First-principles data

formula & space group & case & method & remark & result \\
\hline
parallel-stacked bilayer MoSe₂ along the AbA BcB → AbA CaC sliding path & - & under -4% biaxial strain, stacking listed bottom to top, anions in uppercase & HSE06-D3(BJ) on r²SCAN+rVV10 geometries & not checked against measurements & change in the potential step ΔV = V(vacuum above) − V(vacuum below) 66.3 mV; switchable 2D polarization (half the absolute change in out-of-plane dipole moment per unit area) 0.294 pC/m \\
amorphous InGaZnO4 of low density (5.53 g/cm³) & - & In atom (neighbours O at 2.06, 2.06, 2.09, 2.18 and 2.23 Å; nearest metal Zn at 2.89 Å; 3.54 Å from the defect) at an O vacancy holding one H (charge 0; as H on metal; the missing O was bonded to 1 In and 2 Ga; nearest metals Ga at 1.6 Å, In at 2.1 Å, Ga at 2.4 Å, In at 3.5 Å and Zn at 3.5 Å) & r2SCAN & not checked against measurements; a learned potential made the glass; this method's Ga and In couplings were 30 to 70% too small in two measured radicals; the isotropic part lacks core polarization; this form is never the stable one in HSE06 & isotropic part of the ¹¹⁵In hyperfine tensor 37.4 MHz; ¹¹⁵In HFCC (smallest-magnitude principal component) 31.3 MHz; principal ¹¹⁵In hyperfine coupling constant of intermediate magnitude 31.9 MHz; largest-magnitude eigenvalue of the In-115 hyperfine matrix 49.0 MHz \\
gas-phase reaction [Ta(OMe)5]2 → 2 Ta(OMe)5 & - & - & a collision-limit estimate on r²SCAN-D4//PBE0-D3(BJ) & not checked against measurements & upper bound on log10(k∞/s⁻¹) at 200 °C 6.0; upper bound on log10(k∞/s⁻¹) at 300 °C 8.6; upper bound on log10(k∞/s⁻¹) at 400 °C 10.5 \\
stack of α-In2Se3-type Ga2Se3 (fourfold side down), α-In2Se3-type Ga2Se3 (fourfold side up) and α-In2Se3-type Ga2Se3 (fourfold side down) (bottom to top) in AbBcA BaCcB CaAbC stacking & - & stacking written from the bottom layer up, anion sites capitalized & r²SCAN+rVV10 & not checked against measurements & avg. ESP at layer 2 atoms minus avg. ESP at layer 1 atoms (bottom-up numbering) 40.5 mV; charge transfer (CT) in electrons from lower layer 1 to upper layer 2 -0.92 ×10¹² cm⁻²; avg. ESP at layer 3 atoms minus avg. ESP at layer 2 atoms (bottom-up numbering) -24.3 mV; charge transfer (CT) in electrons from lower layer 2 to upper layer 3 0.64 ×10¹² cm⁻² \\
gas-phase reaction B(iPr)3 → BH(iPr)2 + propene & - & - & transition-state theory on PBE0-D3(BJ) & not checked against measurements; the saddle lies below the separated products & lg(k∞/s⁻¹) at T = 200 °C -1.8; lg(k∞/s⁻¹) at T = 300 °C 0.8; lg(k∞/s⁻¹) at T = 400 °C 2.6 \\
an isolated pair of neutral Ne and Pt atoms & - & lowest electronic state found, classical scattering by the repulsive part of the potential, by centre-of-mass energy & scalar-relativistic CCSD(T) & not checked against measurements & momentum-transfer cross section at 100 eV 3.41 Å²; momentum-transfer cross section at 300 eV 2.09 Å²; momentum-transfer cross section at 1000 eV 1.08 Å²; momentum-transfer cross section at 3000 eV 0.539 Å² \\
(0001)-oriented α-Al₂O₃ with its surface hydroxylated to 15.3 bridging OH per nm² & - & Ti atom (bonded to 4 O, and to O of the surface) of intact adsorbed Ti(OiPr)4, areal coverage of 0.73 per square nanometer & r²SCAN+rVV10 & - & distance from Ti to its nearest bonded O neighbour 1.79 Å; Ti-O bond length (max) 1.85 Å; Ti–O bond length to the surface 2.46 Å; z coordinate relative to the highest non-hydrogen atom of the slab without adsorbate 2.6 Å \\
the gas-phase reaction Zn(nPr)Cl → ZnHCl + propene & - & - & ωB97M(2)//PBE0-D3(BJ) & not checked against measurements & single-step barrier height in enthalpy at 298 K 207.0 kJ mol⁻¹ \\
Al3Hf & I4/mmm & N on Al's site, the 2b Al site, D022 structure & PBEsol & not checked against measurements & E_f − E_f,min for N sites, Al-rich limit bounded by zero native defect formation energy 1.41 eV; E_f − E_f,min for N sites, Hf-rich limit bounded by zero native defect formation energy 0.67 eV; formation energy above that of the most favorable N site, for chemical potentials at the middle of their allowed range 1.04 eV \\
gas-phase EI fragmentation pathway RuCl(OH) + e⁻ → [RuCl]⁺ + OH + 2e⁻ & - & - & r²SCAN-D4//ωB97X-D3(BJ) & not checked against measurements & thermochemical threshold at 0 K 12.02 eV \\
Mg adatom on free-standing h-BN monolayer with one 90°-rotated bond (Stone-Wales defect) & - & at its adsorption site for approach from above & r²SCAN+rVV10 & the atom heals the defect & Bader effective charge of Mg, positive for electron loss 0.08 e; Hirshfeld atomic spin moment, Mg 0.00 μ_B; M_tot 0 μ_B; d_min(Mg–B) 3.67 Å \\
otherwise H-terminated Si(001)-2×1 & - & band of the rock of GeH3 bonded to Ge (2 modes per cell) at the reacting site after the step GeH4(g) → GeH3* + H* (at the two atoms of one dimer (bare Ge and bare Ge)), cell covering 2.4 square nanometres & r²SCAN+rVV10 & not checked against measurements; this method's intensities are noisy on Si and Ge, and weak ones by twofold or more; the product may have lower forms & IR intensity per cell with the field normal to the surface 1.5 km/mol \\
gaseous SbH2Cl & - & name: chlorodihydridoantimony & CCSD(T)//ωB97X-D3(BJ) & not checked against measurements & vertical IE 9.94 eV; adiabatic ionisation potential (AIP) for forming the rearranged cation 9.16 eV; vertical electron affinity 0.09 eV; adiabatic electron affinity 0.89 eV; anion vertical detachment energy 1.87 eV \\
cluster of 5 Pt atoms on pristine, unpassivated wurtzite ZnO(101̄0) & - & best structure from the search, no reaction with the substrate & r²SCAN+rVV10 & this method missed its lab check; rests on an intact structure that is metastable against reacting with the surface & reaction energy for cluster(N) → cluster(N−1) + isolated adatom, all adsorbed 1.94 eV; fragmentation energy into adsorbed clusters of 3 and 2 atoms 2.42 eV \\
gaseous In(iPr)2 & - & name: diisopropylindium & binary-encounter-Bethe (BEB) theory on Hartree-Fock orbitals with an ωB97M-V threshold & not checked against measurements & ⟨σ_ion v⟩ for Maxwellian electrons at kT_e = 2 eV 1.3e-15 m³/s; ⟨σ_ion v⟩ for Maxwellian electrons at kT_e = 3 eV 6.9e-15 m³/s; ⟨σ_ion v⟩ for Maxwellian electrons at kT_e = 5 eV 3.4e-14 m³/s; ⟨σ_ion v⟩ for Maxwellian electrons at kT_e = 10 eV 1.6e-13 m³/s \\
reaction Mo((CH3)3CN)2Cl2* + Zn(C2H5)* → Mo((CH3)3CN)2Cl* + Zn(C2H5)Cl* on Mo(110) & - & - & harmonic transition-state theory on rev-vdW-DF2 & this method missed its lab check on barriers; the barrier may be far too high, as the path may not begin at the reactant's lowest pose; only an estimate, as no saddle converged; a reactant or product has no intact minimum & log10 of the forward reaction rate per site in s⁻¹ at unit coverages and 200 °C 4.8; log10 of the forward reaction rate per site in s⁻¹ at unit coverages and 300 °C 6.0; log10 of the forward reaction rate per site in s⁻¹ at unit coverages and 400 °C 6.8 \\
a free-standing (001) film of 6 cation layers cut from polar orthorhombic (Pca21) HfO2 & - & polar axis c, with 2 × (OH⁻ added on the positive face and H⁺ added on the negative face) per 26 Å² cell, faces named by its polarization as cut & r²SCAN+rVV10 & not checked against measurements; the film left that phase as it relaxed, and what it became depends on the search & surface excess stress per side of the slab, parallel to the 5.01 Å cell axis (negative if compressive) -0.59 N/m; excess in-plane normal force per unit width per face perpendicular to the 5.01 Å cell edge (positive in tension) 1.57 N/m; absolute off-diagonal in-plane component of the excess stress tensor per face, with one axis along the 5.01 Å cell edge 1.06 N/m \\
alpha-quartz SiO2 & P3221 & C on Si's site next to interstitial Cu, charge +1, C2 symmetry, local vibrational mode: the highest of 4 & r2SCAN & the structure may be metastable in r2SCAN; may lie within the host's longitudinal optical band & mode kinetic energy fraction on the defect C 0.29; kinetic energy distribution (KED) fraction for the more strongly contributing of 2 O atoms located 1.36 Å from the defect C 0.07; fraction of the mode's kinetic energy on an O atom 1.36 Å from the defect's C (smaller fraction of 2 such atoms) 0.07; fraction of the mode's kinetic energy on a nearby O atom (larger contribution of 2 such atoms) 0.07; modal KE fraction (nearby O, lower value of 2) 0.07; angle between the c axis and the displacement of the defect C atom 31 degrees \\
amorphous oxide with a metal composition of In:Ga:Zn = 4:2:3 & - & Ga atom (bonded to 4 O; 2.32 Å from the defect) at interstitial H (charge -1; as H on metal; nearest metals In at 1.8 Å, Ga at 2.3 Å, Ga at 2.7 Å, Zn at 2.8 Å and Zn at 3.0 Å) & r2SCAN & not checked against measurements; a learned potential made the glass; usually not the lowest form at this charge; without the cell's charged background, about 0.2 eV higher per unit of positive charge; with the core hole its sign may differ & initial-state gallium 1s core-electron binding energy minus its mean value in the film without defects 0.12 eV; defect-induced initial-state shift in the Ga 1s binding energy of the same atom -0.23 eV \\
rutile GeO2 & P42/mnm & S on O's site, neutral & PBEsol & - & on-site IFC of S (softest axis) 6.2 eV/Å²; intermediate principal on-site spring constant k_mid of sulfur 24.1 eV/Å²; maximum principal value of the onsite force-constant tensor Φii of the sulfur atom 38.4 eV/Å² \\
atomic F adsorbed on Si-terminated MnP-type RhSi(011) (axes b < a < c) & - & - & detailed balance with unit sticking on optB88-vdW//rev-vdW-DF2 & the same calculation in rev-vdW-DF2 missed its lab check on binding energies & log10 of the desorption rate constant in s⁻¹ at 200 °C -43.3; log10 of the desorption rate constant in s⁻¹ at 300 °C -33.2; log10 of the desorption rate constant in s⁻¹ at 400 °C -26.1 \\
a free-standing (111) film of 5 cation layers cut from polar orthorhombic (Pca21) ZrO2 & - & polar axis c, bare & one-shot HSE06 on r²SCAN+rVV10 orbitals and geometries & this method missed its lab check; the k-mesh can miss a band edge & IE from the bulk valence band edge (P⁺ face) 7.47 eV; ionization energy from the bulk VBM at the negative polar surface 8.91 eV \\
H₂ adsorbed on the Rh(111) surface precovered with 7.9 × 10^14 H atoms/cm² & - & 1.01 nm² of surface per periodic cell & optB88-vdW//rev-vdW-DF2 & the same calculation in rev-vdW-DF2 missed its lab check on clean surfaces; it may split as it lands & adsorption energy difference from the bare surface (positive if weaker) 0.08 eV \\
wurtzite beryllium oxide & P6₃mc, hexagonal & Ruᵢ defect, at the chemical-potential limit giving the lowest formation energy, Δμ(Ru) = 0 eV (elemental reference) & r²SCAN with HSE06 band edges & a lower state may be missing; not checked against measurements & charge-state +1 formation energy (EF at the VB maximum) 7.89 eV; charge-state 0 formation energy (EF at the VB maximum) 13.79 eV; charge-state -1 formation energy (EF at the VB maximum) 20.16 eV; charge-state -2 formation energy (EF at the VB maximum) 27.26 eV \\
rutile TiO2 with 1 Ca for Ti and 1 O vacancy in 12 formula units & - & lowest arrangement found, stress-free, space group Pm & r²SCAN+rVV10 & not checked against measurements; the rutile cell is partly reconstructed; the rutile cell can't hold a distortion that may lower it & computed Eg 2.41 eV \\
the reactant complex of the gas-phase ligand exchange SiHCl3 + Al(C2H5)3 → SiCl3CH2CH3 + AlH(C2H5)2 & - & singlet & r²SCAN-D4//ωB97X-D3(BJ) & not checked against measurements & enthalpy change from the free reactants at 298 K -20.9 kJ mol⁻¹ \\
amorphous In-Ga-Zn oxide (In:Ga:Zn = 4:1:1) & - & O atom (of a hydroxyl; neighbours Ga at 1.85 Å (which has 4 O), In at 2.16 Å (4 O); H at 1.007 Å; 1.01 Å from the defect) at an O vacancy holding two H (charge +2; as one H on metal and a hydroxyl; the missing O was bonded to 2 In, 1 Ga and 1 Zn; nearest metals In at 1.6 Å, Ga at 2.4 Å, In at 2.5 Å, Zn at 2.8 Å and In at 3.7 Å) & HSE06 ΔSCF on r²SCAN geometries & a learned potential made the glass; without the cell's charged background, about 0.2 eV higher per unit of positive charge & O 1s core-level shift (CLS) from the mean O binding energy in the pristine film 1.39 eV \\
silicon-doped wurtzite Al₀.₇₅Sc₀.₂₅N (6.25% of the cation sites) with 2.08% compensating cation vacancies & - & (0001) film, -3% biaxial strain, one Al₃₂Sc₁₂Si₃N₄₈ SQS & r²SCAN+rVV10 & - & effective CN of N 3.6; average first-shell bond length of N 1.888 Å \\
IrAl & Pm3̄m, cubic & slip by 1/2[1-11] on (110), εxx = εyy = +2%, with x and y in the plane & PBEsol on r²SCAN geometries & not checked against measurements & GSFE at full slip (normal relaxation only) 1540 mJ/m² \\
CoCp(CO)2 adsorbed on Si-terminated CoSi2(111) precovered with 16.1 Si per nm² & - & 1.49 nm² cell & r²SCAN+rVV10//rev-vdW-DF2 & the same calculation in rev-vdW-DF2 missed its lab check on clean surfaces & adsorbate binding energy (negative = attractive) -1.11 eV; adsorption energy difference from the bare surface (positive if weaker) 0.52 eV \\
the gas-phase reaction SbCl3(NH3) → SbCl3 + NH3 & - & - & r²SCAN-D4//PBE0-D3(BJ) & not checked against measurements & bond dissociation energy at 298 K (as an enthalpy) 42.0 kJ mol⁻¹ \\
gas-phase reaction Zr(NH2)2(NMe2)2 → Zr(NH2)(NMe2)2 + NH2 & - & - & ωB97M-V//PBE0-D3(BJ) & not checked against measurements & bond dissociation energy at 298 K (as an enthalpy) 417.8 kJ mol⁻¹; free energy change ΔG for the reaction at 298 K, 1 bar 373 kJ mol⁻¹; free energy change ΔG for the reaction at 500 K, 1 bar 343 kJ mol⁻¹; free energy change ΔG for the reaction at 700 K, 1 bar 314 kJ mol⁻¹ \\